Calculated properties

PBE0-D3(BJ)//ωB97X-D3(BJ) run on gas-phase dissociation Rh(MeCp) → Rh + MeCp (remark: not checked against measurements; a ground state's spin is unsure; an atom's spin-orbit lowering may be too small) finished: bond strength (BDE, 0 K) = 2.97 eV